DFT results

The (101) surface of TlAlPo2 (I4/mcm) (10.7 Å film) was studied in r2SCAN meta-GGA, where its ionization potential equals 5.0 eV.
A neutral O interstitial in CrPd3 (Fmmm) (32-atom cell, Pd-rich) was studied in optPBE-vdW (remark: doubtful: it includes the strain energy of another functional's geometry), where its defect formation energy equals -0.2 eV.
Within r2SCAN meta-GGA, the (100) surface of BaPdO3 (C2/m) (14.6 Å film) is found to have an electron affinity of 2.2 eV.
Within BEEF-vdW, Co₆CuPd (Amm2) is found to have a net moment of 1.3 μB per atom.